GGA-PBEsol predicts that TiNbMo4 (space group F-43m) (remark: without LO-TO splitting) has a top optical phonon of 372 cm-1.
GGA-PBEsol predicts that BeHgZn2S4 (space group R3m) (-1.5% strain applied along the [1-100] axis) has an energy relative to the unstrained cell of 1.053 meV/atom and a uniaxial stress, positive in tension of -1.158 GPa.
GGA-PBEsol predicts that TaPd2 (space group Immm) (+1.2% biaxial strain in the (001) plane) (remark: without LO-TO splitting) has a top optical phonon of 209 cm-1.
GGA-PBEsol predicts that InGa5Sb6 (space group R3) ((0001) biaxial strain, ε = -2%) (remark: without LO-TO splitting) has a top optical phonon of 228 cm-1.